formula & case & theory & remark & result \\
\hline
amorphous oxide of In and Ga in the atomic ratio 3:1 & O atom (bonded to 4 In at 2.12 to 2.52 Å), sample 8, generated by quenching, no defect introduced & r²SCAN with semicore states & such values missed their lab check; a learned potential made the glass & ¹⁷O quadrupole coupling C_Q (eQV_zz/h) 2.10 MHz \\
amorphous indium gallium zinc oxide with an atomic ratio of In:Ga:Zn = 1:4:1 & O atom (bonded to 4 Ga; 3.48 Å from the defect) at interstitial H (charge +1; as a hydroxyl; nearest metals Ga at 2.5 Å, Ga at 2.5 Å, Ga at 2.8 Å, Ga at 2.8 Å and In at 3.0 Å) & HSE06 on r²SCAN geometries & such values missed their lab check; a learned potential made the glass; the sign means little, as η is near 1 & ¹⁷O quadrupole coupling C_Q (eQV_zz/h) -3.38 MHz \\
amorphous oxide of Ga and Zn in the atomic ratio 2:1 & O atom (bonded to 2 Ga and 1 Zn; 3.67 Å from the defect) at an O vacancy holding two H (charge +2; as one H on metal and a hydroxyl; the missing O was bonded to 2 Ga and 1 Zn; nearest metals Ga at 1.8 Å, Ga at 1.9 Å, Zn at 3.2 Å, Ga at 3.4 Å and Ga at 3.5 Å) & HSE06 on r²SCAN geometries & such values missed their lab check; a learned potential made the glass & ¹⁷O quadrupole coupling C_Q (eQV_zz/h) 5.53 MHz \\
amorphous In-Ga-Zn oxide (In:Ga:Zn = 2:3:1) & O atom (bonded to 2 Ga and 1 Zn at 1.83 to 1.91 Å), defect-free, quenched sample 6 & LAK on r²SCAN geometries & such values missed their lab check; a learned potential made the glass & ¹⁷O quadrupole coupling C_Q (eQV_zz/h) 5.41 MHz \\
amorphous In-Ga-Zn oxide (In:Ga:Zn = 10:1:1) & O atom (bonded to 4 In; 2.66 Å from the defect) at an O vacancy with one H 2.6 Å away (charge -1; as H on metal; the missing O was bonded to 3 In; the metals nearest to the vacant site are In at 1.9 Å, In at 2.2 Å, In at 2.3 Å, In at 2.9 Å and Zn at 3.2 Å) & HSE06 on r²SCAN geometries & such values missed their lab check; a learned potential made the glass; it may ionize in a larger cell; metals trap two of the electrons, and in HSE06 such forms are almost never as stable as charge +1 & ¹⁷O quadrupole coupling C_Q (eQV_zz/h) 4.01 MHz \\
amorphous In-Zn oxide (In:Zn = 1:1) & O atom (bonded to 4 In; 3.99 Å from the defect) at interstitial H (charge -1; as a hydroxyl; nearest metals Zn at 2.5 Å, Zn at 2.5 Å, In at 2.6 Å, In at 2.9 Å and In at 3.1 Å) & LAK on r²SCAN geometries & such values missed their lab check; a learned potential made the glass; it may ionize in a larger cell; metals trap two of the electrons, and in HSE06 such forms are almost never as stable as charge +1; includes a lasting rearrangement of the glass; the sign means little, as η is near 1 & ¹⁷O quadrupole coupling C_Q (eQV_zz/h) -3.01 MHz \\
amorphous In-Zn oxide (In:Zn = 5:1) & O atom (bonded to 4 In at 2.14 to 2.30 Å), defect-free, quenched sample 6 & r²SCAN with semicore states & such values missed their lab check; a learned potential made the glass & ¹⁷O quadrupole coupling C_Q (eQV_zz/h) 1.35 MHz \\
amorphous In-Ga oxide (In:Ga = 1:2) & O atom (bonded to 4 In; 3.64 Å from the defect) at an O vacancy holding two H (charge 0; as two H on metals; the missing O was bonded to 2 Ga; nearest metals Ga at 1.7 Å, Ga at 1.9 Å, Ga at 2.6 Å, In at 3.4 Å and In at 3.5 Å) & r2SCAN meta-GGA & such values missed their lab check; a learned potential made the glass; includes a lasting rearrangement of the glass & ¹⁷O quadrupole coupling C_Q (eQV_zz/h) -2.90 MHz; asymmetry η$_{Q}$ of the quadrupole coupling tensor 0.68 \\
amorphous indium gallium zinc oxide with an atomic ratio of In:Ga:Zn = 1:1:4 & O atom (bonded to 1 Ga and 2 Zn at 1.83 to 1.94 Å), sample 5, generated by quenching, no defect introduced & r²SCAN with semicore states & such values missed their lab check; a learned potential made the glass & ¹⁷O quadrupole coupling C_Q (eQV_zz/h) 5.22 MHz \\
amorphous oxide of Ga and Zn in the atomic ratio 1:2 & O atom (bonded to 1 Ga and 3 Zn; 2.75 Å from the defect) at an O vacancy (charge +2; the missing O was bonded to 4 Zn; nearest metals Zn at 2.4 Å, Zn at 2.5 Å, Zn at 2.7 Å, Zn at 2.8 Å and Zn at 3.2 Å) & HSE06 on r²SCAN geometries & such values missed their lab check; a learned potential made the glass & ¹⁷O quadrupole coupling C_Q (eQV_zz/h) 2.47 MHz \\
amorphous oxide of Ga and Zn in the atomic ratio 1:1 & O atom (bonded to 1 Ga and 2 Zn; 2.60 Å from the defect) at an O vacancy with one H 2.8 Å away (charge -1; as H on metal; the missing O was bonded to 2 Ga and 1 Zn; the metals nearest to the vacant site are Ga at 1.5 Å, Zn at 1.9 Å, Ga at 2.1 Å, Zn at 3.3 Å and Ga at 3.4 Å) & HSE06 on r²SCAN geometries & such values missed their lab check; a learned potential made the glass; metals trap two of the electrons & ¹⁷O quadrupole coupling C_Q (eQV_zz/h) 6.04 MHz \\
amorphous oxide of Ga and Zn in the atomic ratio 5:1 & O atom (bonded to 2 Ga and 1 Zn; to 2 Ga and 2 Zn without the defect; 2.64 Å from the defect) at an O vacancy (charge +2; the missing O was bonded to 2 Ga and 2 Zn; nearest metals Ga at 2.2 Å, Ga at 2.4 Å, Zn at 2.5 Å, Zn at 2.8 Å and Ga at 3.4 Å) & HSE06 on r²SCAN geometries & such values missed their lab check; a learned potential made the glass; the sign means little, as η is near 1 & ¹⁷O quadrupole coupling C_Q (eQV_zz/h) 4.10 MHz \\
amorphous indium gallium zinc oxide with an atomic ratio of In:Ga:Zn = 5:1:6 & O atom (bonded to 2 In and 2 Zn; 2.84 Å from the defect) at an O vacancy holding one H (charge -1; as H on metal; the missing O was bonded to 2 In and 2 Zn; nearest metals Zn at 2.0 Å, In at 2.0 Å, Zn at 2.2 Å, In at 2.4 Å and Zn at 3.1 Å) & r2SCAN meta-GGA & such values missed their lab check; a learned potential made the glass; it may ionize in a larger cell; metals trap two of the electrons, and in HSE06 such forms are almost never as stable as charge +1 & ¹⁷O quadrupole coupling C_Q (eQV_zz/h) -1.51 MHz; asymmetry η$_{Q}$ of the quadrupole coupling tensor 0.82 \\
amorphous Ga-Zn oxide (Ga:Zn = 1:5) & O atom (bonded to 1 Ga and 3 Zn; 3.93 Å from the defect) at interstitial H (charge -1; as a hydroxyl; nearest metals Zn at 2.3 Å, Zn at 2.3 Å, Zn at 2.4 Å, Zn at 2.4 Å and Zn at 2.5 Å) & HSE06 on r²SCAN geometries & such values missed their lab check; a learned potential made the glass; it may ionize in a larger cell; metals trap two of the electrons, and in HSE06 such forms are almost never as stable as charge +1; includes a lasting rearrangement of the glass & ¹⁷O quadrupole coupling C_Q (eQV_zz/h) -2.68 MHz \\
amorphous indium gallium zinc oxide with an atomic ratio of In:Ga:Zn = 1:3:6 & O atom (bonded to 2 Ga and 2 Zn; 3.67 Å from the defect) at interstitial H (charge -1; as a hydroxyl; nearest metals Ga at 2.5 Å, Zn at 2.5 Å, In at 3.0 Å, In at 3.0 Å and Ga at 3.0 Å) & HSE06 on r²SCAN geometries & such values missed their lab check; a learned potential made the glass; it may ionize in a larger cell; metals trap two of the electrons, and in HSE06 such forms are almost never as stable as charge +1 & ¹⁷O quadrupole coupling C_Q (eQV_zz/h) 2.09 MHz \\
amorphous indium gallium zinc oxide with an atomic ratio of In:Ga:Zn = 2:1:2 & O atom (bonded to 1 Ga and 3 Zn; 2.74 Å from the defect) at an O vacancy (charge 0; the missing O was bonded to 1 In, 1 Ga and 1 Zn; nearest metals Ga at 1.7 Å, Zn at 1.8 Å, Zn at 2.6 Å, In at 2.9 Å and Ga at 3.7 Å) & HSE06 on r²SCAN geometries & such values missed their lab check; a learned potential made the glass & ¹⁷O quadrupole coupling C_Q (eQV_zz/h) -3.96 MHz \\